Compound	Space group	Case	Functional	Volumetric mass density [g cm⁻³]	⟨d_NN⟩ [angstrom]	Unit-cell parameter a [angstrom]	c-axis lattice parameter [angstrom]	Average distance d_avg from Ge to the 6 nearest atoms [angstrom]	Average distance d_avg from Ga to the 6 nearest atoms [angstrom]
Co4Al4GaGe	P-3m1	2 + 2 superlattice	DFT (r2SCAN)	6.081	2.406	3.962	19.52	2.389	2.391